DFT results

MgZn4S3Se2 (#160), under uniaxial strain of +1.2% in the [1-100] direction | PBEsol | total energy per atom referenced to zero strain 0.738 meV per atom | tension-positive uniaxial stress 0.939 GPa
TaVCrRu (#99) | optB88-vdW | computed E_gap 0.00 eV
WZn2Ga (P4/mmm) | PET-OMat-S (machine-learned potential) | E_f 0.19 eV per atom
Ruddlesden-Popper Ba2ZrO4 (I4/mmm) | HSE06 | computed smallest direct gap 4.820 eV
Ti4CAs2N (#164), using the Ti4CSb2N cell parameters | r²SCAN | basal-plane ρ_e-ph at room temperature 55.93 micro-ohm cm | c-axis ρ_e-ph at room temperature 83.35 micro-ohm cm | dimensionless electron–phonon coupling λ_el-ph 0.839 | electron mean free path (EMFP) at room temperature 2.813 nm
Zn4S3Te (#160) | Stillinger-Weber (force field) | lowest zone-center optical phonon frequency (negative if imaginary) 55.26 cm-1
SnSSe (#156) | r2SCAN+D3(BJ) | theoretical density 5.166 g/cm^3 | avg. NN distance r_NN 2.636 Å | cell parameter a 3.742 Å | c lattice constant 18.27 Å | mean distance d_avg of the 6 nearest atoms from the Sn site 2.641 Å
W2MnCr3 (#38) | HSEsol | atomic volume 12.4 Å³/atom
LuSc3C2F4 (#8) | SevenNet-l3i5+D3(BJ) (machine-learned potential) | E_f -2.48 eV per atom
La3Al4Ge2 (#189) | PBEsol (remark: without LO-TO splitting) | top zone-centre optical mode 287 cm-1
Mg6In2N (#225) | r²SCAN (remark: without LO-TO splitting) | top zone-centre optical mode 448 cm-1
AuScTe2 (#122) | HSEsol | computed smallest direct gap 2.001 eV
CdZn3S3Te (#156), under uniaxial strain of +1.5% in the [1-100] direction | optB88-vdW (remark: doubtful: the gap is so narrow that the bands may be crossed or inverted) | computed E_gap 0.09 eV
Hf4InGeN2 (#187) | HSE06 | E_f -1.11 eV per atom
La4NiIn3 (#25) | MACE-MPA-0 (machine-learned potential) | lowest zone-center optical phonon frequency (negative if imaginary) 26.62 cm-1
MoCu2 (I4/mmm) | HSE06 (remark: doubtful: it includes the strain energy of another functional's geometry) | E_f 0.27 eV per atom
LaY2In (#123) | PBEsol+SOC | mean density of states in a window of roughly ±0.2 eV centred on E_F 0.983 states/eV per atom
Cs3Au3P2 (R-3m), +0.75% uniaxial strain along [11-20] | HSE06 | atomic volume 33.5 Å³/atom
KInO2 (#194) | PBE0 | lowest zone-center optical phonon frequency (negative if imaginary) 51.97 cm-1
ZrCr2SiC4 (#156), using the TiCr2SiC4 cell parameters | PBEsol | lowest zone-center optical phonon frequency (negative if imaginary) 77.71 cm-1
CsRbH2Te2 (Pm) | r²SCAN | hole conductivity effective mass (directional harmonic mean) 0.821 m_0
NiPSe (Pmn21) | MACE-MPA-0 (machine-learned potential) | atomic volume 15.9 Å³/atom
Al4NAs3 (#38), +1% biaxial strain parallel to (010) | r²SCAN | lowest zone-center optical phonon frequency (negative if imaginary) -81.76 cm-1
Hf3TiGa4Sb4 (I4mm) | OFR2 | atomic volume 20.3 Å³/atom